Computed values

Al4As3Sb (Cm) by SevenNet-l3i5+D3(BJ) (machine-learned potential) -> compression modulus 63 GPa
cubic tantalum(IV) carbide by revPBE -> compression modulus 321 GPa; vs measured: bulk modulus 330 GPa (298 K, isothermal)
Cu (Fm-3m) by r²SCAN -> compression modulus 161 GPa; vs measured: bulk modulus 140 GPa (fcc)
Sc3GaGe (Pm-3m) by PBE+rVV10L -> compression modulus 60 GPa
ZrTaAlC (P-3m1) by PET-OMat-S (machine-learned potential) -> compression modulus 144 GPa
SnGe (P3m1) by GFN1-xTB (tight binding) -> compression modulus 59 GPa
In2AlPAs2 (Imm2) by PBE -> compression modulus 58 GPa
HgZnS2 (P63mc) by PBEsol -> compression modulus 67 GPa
Ca4P2O (I4/mmm) by PET-OMAD-S (machine-learned potential) -> compression modulus 64 GPa
Ba3Ru2O7 (I4/mmm) by MACE-MPA-0 (machine-learned potential) -> compression modulus 112 GPa
LiBr (lithium bromide) (P63/mmc) by PBEsol -> compression modulus 29 GPa; vs measured: LiBr (rocksalt, Fm-3m): bulk modulus 23.8 GPa (293 K)
CdMgCl4 (C2/m) by PET-OMAD-S+D3(BJ) (machine-learned potential) -> compression modulus 25 GPa
GaAlSb2 (Cm) by PET-MAD-S 1.6 (machine-learned potential) -> compression modulus 51 GPa
α-tungstia (P4/nmm) by PET-MAD-S 1.6 (machine-learned potential) -> compression modulus 147 GPa; vs measured: WO3 (P21/c): bulk modulus 27 GPa
ZrSn3Te8 (R-3m) by PET-OMAD-S (machine-learned potential) -> compression modulus 28 GPa
TiW2NbC4 (Pmm2) by MACE-MPA-0 (machine-learned potential) -> compression modulus 359 GPa
InGa2AlO6 (R3) by MACE-MPA-0 (machine-learned potential) -> compression modulus 186 GPa
PtPdNi2Ge4 (Pm) by MACE-MPA-0 (machine-learned potential) -> compression modulus 124 GPa
Pb2SSe (Imma) by MACE-MPA-0 (machine-learned potential) -> compression modulus 46 GPa
B3PAsSb (P3m1) by PET-OMat-S (machine-learned potential) -> compression modulus 122 GPa
diamond cubic elemental silicon (Fd-3m) by SCC-DFTB (tight binding) -> compression modulus 98 GPa; vs measured: bulk modulus 97.88 GPa (diamond)
ScTa2Fe (P4/mmm) by SevenNet-l3i5 (machine-learned potential) -> compression modulus 144 GPa
NaBiHf2O6 (R3) by MACE-MPA-0 (machine-learned potential) -> compression modulus 120 GPa
Ta3WSi8 (C2) by PET-OMat-S (machine-learned potential) (remark: doubtful) -> compression modulus 169 GPa
NiCu4 (R-3m) by EAM (force field) -> compression modulus 135 GPa
hexagonal cadmium(II) selenide by MS2 -> compression modulus 51 GPa; vs measured: bulk modulus 53 GPa
TiSi3C4 (P3m1) by MACE-MPA-0 (machine-learned potential) -> compression modulus 201 GPa
NaCl-type scandium monocarbide by PBEsol -> compression modulus 164 GPa
Na4RuPtSb4 (C2/m) by MACE-MPA-0 (machine-learned potential) -> compression modulus 30 GPa
MgHgS2 (R3m) by PBE -> compression modulus 53 GPa
CoAuNi2Si4 (Pm) by SevenNet-l3i5 (machine-learned potential) -> compression modulus 164 GPa
SnGeSi4N8 (Pm) by PBEsol -> compression modulus 199 GPa